Calculated properties

TiVO2(OH)4 (C2) / r2SCAN+rVV10 / net spin moment: 0.00 Bohr magnetons per atom
LiNiO2 (P21/c) / r2SCAN+U / net spin moment: 0.00 Bohr magnetons per atom
YbRu (Pm-3m) / r2SCAN / net spin moment: 0.00 Bohr magnetons per atom
Zr5NiBi3 (P63/mcm) / r2SCAN+rVV10 / net spin moment: 0.00 Bohr magnetons per atom
KBiO2 (C2/c) / rev-vdW-DF2 / net spin moment: 0.00 Bohr magnetons per atom
KBaInAs2 (Cmc21) / HSE06 / net spin moment: 0.00 Bohr magnetons per atom
GaHfF7 (C2/m) / r2SCAN / net spin moment: 0.00 Bohr magnetons per atom
B2TeSe4 (I4/m) / r2SCAN+rVV10 / net spin moment: 0.00 Bohr magnetons per atom
Sc4AgC2I (R-3m) / r2SCAN+rVV10 / net spin moment: 0.10 Bohr magnetons per atom
Sr2Pb2TeBr6 (Imm2) / HSE06+D3 / net spin moment: 0.00 Bohr magnetons per atom
ZnBeF4 (I41/a) / r2SCAN / net spin moment: 0.00 Bohr magnetons per atom
VO(OH)2 (Amm2) / r2SCAN+D4 / net spin moment: 0.00 Bohr magnetons per atom
Li3AuH (Pm-3m) / r2SCAN / net spin moment: 0.00 Bohr magnetons per atom
KNi2Po2 (I4/mmm) / r2SCAN (remark: the magnetic order is undecided) / net spin moment: 0.00 Bohr magnetons per atom
LuZn2 (Imma) / r2SCAN / net spin moment: 0.00 Bohr magnetons per atom
CHAsO (Pmn21) / optB86b-vdW / net spin moment: 0.00 Bohr magnetons per atom
Ni2Ir7C (P-3m1) / r2SCAN / net spin moment: 0.00 Bohr magnetons per atom
ReAlSi (I4mm) / r2SCAN / net spin moment: 0.00 Bohr magnetons per atom
NaLaO2 (R-3m) / r2SCAN / net spin moment: 0.00 Bohr magnetons per atom
BaCdSbH (P3m1) / r2SCAN / net spin moment: 0.00 Bohr magnetons per atom
RaCaRh2H6 (P4/mmm) / r2SCAN / net spin moment: 0.00 Bohr magnetons per atom
cubic perovskite RbHgF3 (Pm-3m) / r2SCAN / net spin moment: 0.00 Bohr magnetons per atom
RbNH2SO3 (Cm) / r2SCAN / net spin moment: 0.00 Bohr magnetons per atom
Li2CuSiP (Imm2) / r2SCAN / net spin moment: 0.00 Bohr magnetons per atom
ScTc3C (Pm-3m) / PBEsol / net spin moment: 0.24 Bohr magnetons per atom
Y2BeZn2Si (P3m1) / r2SCAN / net spin moment: 0.00 Bohr magnetons per atom
Ca3InS4 (I4/mmm) / r2SCAN+rVV10 / net spin moment: 0.00 Bohr magnetons per atom
ZrCrSi (Pnma) / r2SCAN / net spin moment: 0.00 Bohr magnetons per atom
Cs2PtP2 (Cmcm) / r2SCAN / net spin moment: 0.00 Bohr magnetons per atom
LiSrH2Cl (P4mm) / r2SCAN / net spin moment: 0.00 Bohr magnetons per atom
SrCuTeF (P21/m) / r2SCAN / net spin moment: 0.00 Bohr magnetons per atom
La2ZnO4 (I4/mmm) / r2SCAN+rVV10 / net spin moment: 0.00 Bohr magnetons per atom